Relaxed structures from a DFT study of these cases:
- a Si dangling bond (backed by two Si and one Ge) with Sb in place of the Si near the interface of SiO2 on Si0.5Ge0.5(001) strained to Si
- a Si dangling bond (backed by two Si and one Ge) near the interface of SiO2 on Si0.5Ge0.5(001) strained to Si

They can include metastable forms and reference structures, such as a clean host or a free molecule. Learned potentials proposed many of the starting structures, and made any amorphous part.

A periodic cell (Ge44H5O69SbSi88, charge +2), relaxed in r2SCAN:
207
Lattice="10.8886 0 0 0 10.8886 0 0.5626 0.159 30.5215" pbc="T T T"
O 2.846 8.167 0.142
O 8.369 2.671 0.258
Sb 7.4 7.245 0.312
Si 4.382 4.118 0.58
Si 1.679 7.079 0.554
Si 3.919 9.328 0.614
Si 1.324 1.265 0.695
Si 7.271 1.54 0.732
Si 9.168 9.147 0.699
Si 9.443 3.779 0.839
Si 2.791 5.378 1.847
Ge 0.13 8.232 1.947
Ge 5.705 2.794 2.033
Si 8.31 5.479 2.025
Ge 5.587 8.232 1.962
Si 2.806 10.895 2.003
Si 8.275 10.822 2.104
Ge 0.095 2.619 2.184
Ge 4.184 6.745 3.289
Ge 4.219 1.388 3.353
Si 1.525 4.075 3.377
Ge 9.71 6.799 3.409
Si 1.485 9.55 3.404
Si 7.002 4.141 3.461
Si 6.884 9.543 3.46
Ge 9.604 1.263 3.551
Si 2.867 8.169 4.749
Si 2.88 2.761 4.796
Ge 0.172 5.399 4.844
Ge 5.548 5.433 4.835
Si 8.303 8.185 4.799
Si 8.305 2.758 4.875
Ge 0.138 10.798 4.928
Ge 5.54 10.894 4.864
Ge 1.54 1.371 6.215
Si 4.189 4.084 6.229
Si 9.665 4.071 6.244
Ge 1.562 6.807 6.212
Ge 6.967 6.816 6.215
Si 4.159 9.51 6.203
Ge 6.953 1.382 6.254
Si 9.607 9.482 6.267
Si 8.302 5.407 7.633
Ge 5.569 8.209 7.643
Si 2.842 10.848 7.638
Ge 0.152 2.738 7.674
Ge 5.576 2.771 7.672
Si 2.87 5.421 7.661
Ge 0.146 8.162 7.656
Si 8.288 10.861 7.665
Ge 4.175 1.358 9.02
Ge 9.644 6.767 9.039
Si 1.51 9.523 9.046
Ge 9.633 1.35 9.071
Si 1.544 4.074 9.053
Si 6.981 4.093 9.059
Ge 4.203 6.808 9.066
Si 6.943 9.54 9.056
Si 8.293 8.165 10.422
Si 2.881 2.742 10.473
Si 8.299 2.753 10.496
Ge 5.606 5.42 10.495
Ge 11.035 5.382 10.474
Si 2.85 8.205 10.478
Ge 11.027 10.842 10.496
Ge 5.55 10.891 10.468
Si 9.596 9.48 11.827
Ge 1.558 1.353 11.869
Ge 6.907 1.404 11.888
Si 4.222 4.071 11.878
Si 9.661 4.067 11.894
Ge 1.539 6.773 11.862
Ge 7.004 6.812 11.89
Si 4.167 9.572 11.867
Ge 10.954 8.111 13.236
Ge 5.581 8.244 13.234
Si 8.217 10.803 13.194
Ge 11.065 2.723 13.297
Si 2.912 5.41 13.285
Si 8.344 5.414 13.319
Ge 5.559 2.794 13.403
Si 2.865 10.889 13.353
Ge 9.593 1.248 14.52
Si 1.459 9.439 14.57
Si 1.591 4.072 14.675
Ge 4.265 6.847 14.65
Si 6.916 9.541 14.693
Ge 4.17 1.395 14.844
Si 7.018 4.149 14.768
Ge 9.643 6.777 14.788
Si 10.934 10.721 15.881
Si 8.376 2.657 15.998
Si 2.8 8.167 15.993
Ge 11.131 5.38 16.126
Si 8.268 8.239 16.111
Ge 5.82 5.716 16.152
Ge 5.617 10.886 16.206
Si 3.025 2.994 16.254
O 1.081 0.913 16.543
Si 10.081 3.605 17.279
Si 4.239 4.6 17.393
Si 1.833 6.581 17.427
Si 3.975 9.602 17.38
Si 9.448 9.754 17.405
Si 7.316 1.164 17.454
Si 0.805 1.987 17.733
O 2.3 2.643 17.731
Ge 6.954 7.182 17.8
O 3.073 5.633 17.928
O 8.413 10.925 17.93
H 3.054 10.56 18.054
H 9.656 3.995 18.633
O 6.813 2.007 18.748
O 5.026 3.968 18.662
O 1.121 7.214 18.737
O 10.006 8.956 18.718
Si 5.34 8.554 18.914
O 11.212 1.147 19.023
Si 6.335 3.402 19.421
O 7.558 4.476 19.426
O 9.609 6.407 19.468
Si 10.648 7.665 19.479
Si 8.031 6.022 19.676
O 5.934 9.855 19.734
O 4.762 7.517 20.044
Si 10.945 1.213 20.622
O 5.873 3.107 20.918
O 9.357 1.163 20.987
O 11.052 8.127 20.968
O 0.705 2.598 21.104
O 7.757 6.34 21.25
Si 5.656 10.403 21.247
O 4.671 0.788 21.314
O 0.734 10.765 21.251
O 3.28 2.97 21.52
Si 4.568 7.658 21.659
Si 4.733 2.342 21.77
O 7.068 10.872 21.843
O 1.597 4.965 21.863
Si 10.965 9.439 21.918
Si 1.79 3.346 22.035
O 3.041 7.267 22
Si 8.618 0.255 22.125
O 4.953 9.184 22.06
O 9.389 9.723 22.182
O 5.522 6.647 22.471
Si 7.025 6.107 22.688
Si 2.328 6.058 22.806
O 7.026 4.546 23.138
O 5.227 2.532 23.301
O 0.834 9.158 23.306
O 8.738 1.004 23.543
O 1.487 2.821 23.53
O 3.468 5.219 23.594
O 1.336 6.661 23.923
O 7.699 6.977 23.875
Si 6.232 3.513 24.116
H 1.954 3.204 24.279
Si 0.68 8.035 24.456
O 10.026 7.743 24.737
Si 8.102 1.22 25.002
O 7.224 2.581 24.986
Si 3.933 5.129 25.127
O 5.372 4.409 25.158
Si 8.593 7.222 25.198
O 7.203 10.809 25.417
O 2.788 4.205 25.819
O 4.026 6.598 25.784
O 1.365 8.553 25.809
O 9.336 1.42 26.03
O 8.734 5.815 26.008
O 7.98 8.366 26.178
O 5.458 8.831 26.177
H 2.829 10.578 26.268
Si 6.901 9.552 26.399
O 0.782 2.688 26.602
Si 4.556 7.67 26.873
Si 2.17 9.429 26.897
Si 10.189 2.244 27.112
Si 2.051 3.555 27.092
O 9.396 3.615 27.478
Si 8.98 5.184 27.473
O 3.289 8.425 27.549
O 3.112 2.594 27.847
O 5.281 4.133 27.888
O 6.931 10.153 27.918
O 5.418 6.823 27.97
O 1.143 9.981 28.03
O 1.623 4.751 28.088
O 5.391 1.431 28.22
O 10.181 6.035 28.198
O 7.604 5.32 28.314
O 10.415 1.235 28.373
Si 4.576 2.798 28.487
Si 6.016 5.433 28.538
Si 6.173 0.223 28.968
Si 0.586 5.531 29.036
Si 11.084 10.805 29.035
O 9.96 9.806 29.664
O 1.414 6.729 29.755
O 5.119 10.215 29.825
O 7.253 0.92 29.954
O 4.458 3.083 30.089
O 10.921 4.501 30.15
O 5.721 5.371 30.152
H 2.437 2.382 30.263
O 1.023 0.339 30.362

A periodic cell (Ge44H5O69SbSi88), relaxed in HSE06:
207
Lattice="10.8886 0 0 0 10.8886 0 0.5626 0.159 30.5215" pbc="T T T"
O 2.865 8.153 0.157
O 8.37 2.67 0.276
Sb 7.429 7.26 0.372
Si 4.399 4.13 0.623
Si 1.697 7.074 0.597
Si 1.344 1.264 0.74
Si 3.926 9.318 0.655
Si 7.276 1.544 0.772
Si 9.191 9.151 0.751
Si 9.435 3.776 0.881
Si 2.8 5.378 1.869
Ge 0.15 8.224 1.978
Ge 5.596 8.234 1.99
Si 2.803 10.873 2.03
Ge 5.715 2.795 2.062
Si 8.316 5.476 2.055
Si 8.274 10.824 2.124
Ge 0.091 2.612 2.204
Ge 4.191 6.741 3.324
Ge 4.218 1.381 3.378
Si 1.535 4.07 3.402
Ge 9.717 6.794 3.442
Si 7.008 4.145 3.503
Si 1.492 9.543 3.453
Si 6.893 9.543 3.491
Ge 9.603 1.255 3.588
Si 2.886 2.759 4.802
Si 2.874 8.165 4.76
Si 8.309 8.185 4.805
Si 8.312 2.757 4.882
Ge 0.178 5.391 4.858
Ge 5.545 5.423 4.853
Ge 0.138 10.796 4.945
Ge 5.539 10.89 4.878
Ge 1.545 1.375 6.234
Ge 1.569 6.806 6.231
Ge 6.972 6.818 6.231
Si 4.157 9.504 6.225
Ge 6.958 1.385 6.269
Si 4.185 4.075 6.255
Si 9.665 4.065 6.265
Si 9.605 9.475 6.289
Si 8.3 5.401 7.625
Ge 5.576 8.209 7.641
Si 2.838 10.844 7.631
Ge 0.156 2.738 7.673
Ge 5.578 2.766 7.671
Si 2.867 5.414 7.659
Ge 0.145 8.159 7.652
Si 8.287 10.857 7.659
Ge 4.174 1.349 9.024
Ge 9.643 6.759 9.04
Ge 9.631 1.344 9.074
Si 1.544 4.074 9.064
Si 6.984 4.09 9.064
Ge 4.203 6.805 9.069
Si 1.509 9.522 9.05
Si 6.946 9.541 9.064
Si 8.295 8.164 10.4
Si 2.882 2.739 10.451
Si 8.3 2.751 10.477
Ge 5.604 5.414 10.476
Ge 11.029 5.377 10.461
Si 2.849 8.206 10.456
Ge 11.023 10.837 10.48
Ge 5.548 10.886 10.454
Si 9.592 9.476 11.817
Ge 1.559 1.351 11.858
Ge 6.909 1.4 11.881
Si 4.217 4.066 11.866
Si 9.656 4.062 11.886
Ge 1.536 6.777 11.851
Ge 7.004 6.811 11.874
Si 4.161 9.569 11.859
Ge 10.953 8.116 13.212
Ge 5.577 8.242 13.198
Si 8.215 10.796 13.172
Ge 11.063 2.723 13.261
Si 2.909 5.407 13.252
Si 8.337 5.41 13.287
Si 2.861 10.883 13.325
Ge 5.552 2.791 13.376
Ge 9.601 1.241 14.497
Si 1.589 4.071 14.644
Ge 4.263 6.845 14.623
Si 1.456 9.441 14.558
Si 7.013 4.145 14.739
Si 6.906 9.535 14.667
Ge 4.164 1.389 14.826
Ge 9.633 6.776 14.758
Si 10.928 10.716 15.858
Si 8.367 2.653 15.95
Si 2.799 8.162 15.965
Ge 11.126 5.38 16.076
Ge 5.814 5.709 16.118
Si 8.249 8.229 16.075
Si 3.01 2.991 16.213
Ge 5.612 10.879 16.176
O 1.068 0.873 16.584
Si 10.071 3.605 17.223
Si 4.226 4.593 17.349
Si 7.314 1.163 17.41
Si 1.827 6.57 17.384
Si 3.975 9.592 17.36
Si 9.426 9.744 17.353
Si 0.793 2.002 17.71
O 2.284 2.653 17.697
Ge 6.939 7.176 17.778
O 3.065 5.627 17.897
O 8.409 10.925 17.896
H 3.059 10.545 18.043
O 5.018 3.965 18.623
H 9.634 4.007 18.571
O 6.814 2.013 18.709
O 1.104 7.197 18.697
O 9.99 8.943 18.668
Si 5.333 8.549 18.896
O 11.206 1.228 19.045
Si 6.323 3.4 19.378
O 7.544 4.474 19.423
Si 10.637 7.663 19.429
O 9.598 6.408 19.467
Si 8.018 6.021 19.655
O 5.927 9.844 19.733
O 4.762 7.524 20.049
Si 10.93 1.244 20.631
O 5.848 3.097 20.874
O 11.054 8.147 20.912
O 9.345 1.184 21.004
O 0.68 2.608 21.177
O 7.758 6.325 21.241
Si 5.648 10.401 21.232
O 0.714 10.782 21.233
O 4.66 0.782 21.302
O 3.266 2.96 21.528
Si 4.725 2.337 21.742
Si 4.579 7.666 21.656
O 7.056 10.879 21.834
O 1.605 4.965 21.904
Si 10.949 9.443 21.869
O 3.058 7.262 22.01
Si 8.606 0.249 22.113
Si 1.792 3.347 22.072
O 4.947 9.194 22.062
O 9.372 9.715 22.129
O 5.545 6.677 22.48
Si 7.04 6.113 22.683
Si 2.338 6.07 22.827
O 7.008 4.554 23.139
O 5.232 2.529 23.268
O 0.806 9.162 23.263
O 8.737 0.951 23.552
O 1.521 2.83 23.574
O 3.471 5.238 23.625
O 1.339 6.691 23.923
O 7.739 6.961 23.871
Si 6.224 3.503 24.099
H 1.965 3.239 24.32
Si 0.682 8.07 24.441
O 10.037 7.773 24.759
O 7.226 2.567 24.947
Si 8.107 1.214 25.004
O 5.354 4.364 25.158
Si 3.938 5.123 25.155
Si 8.608 7.233 25.207
O 7.207 10.819 25.453
O 2.775 4.227 25.846
O 4.07 6.587 25.805
O 1.394 8.624 25.759
O 9.35 1.453 26.007
O 8.763 5.837 26.025
O 7.973 8.377 26.169
O 5.461 8.835 26.214
H 2.865 10.602 26.326
Si 6.9 9.561 26.434
O 0.795 2.693 26.638
Si 4.563 7.666 26.904
Si 2.174 9.446 26.906
Si 10.192 2.249 27.121
Si 2.06 3.564 27.13
O 9.399 3.624 27.469
Si 8.999 5.196 27.49
O 3.271 8.407 27.538
O 3.142 2.614 27.857
O 5.314 4.139 27.908
O 6.926 10.162 27.945
O 5.418 6.822 28
O 1.118 9.974 28.013
O 1.626 4.746 28.128
O 10.206 6.03 28.208
O 5.396 1.434 28.254
O 7.617 5.343 28.309
O 10.393 1.211 28.352
Si 4.6 2.812 28.519
Si 6.035 5.44 28.576
Si 6.174 0.227 29.015
Si 11.09 10.807 29.048
Si 0.592 5.529 29.084
O 9.991 9.817 29.71
O 1.426 6.718 29.793
O 5.123 10.215 29.857
O 7.254 0.927 29.983
O 4.475 3.112 30.104
O 10.9 4.502 30.173
O 5.748 5.371 30.177
O 1.077 0.389 30.31
H 2.517 2.395 30.361
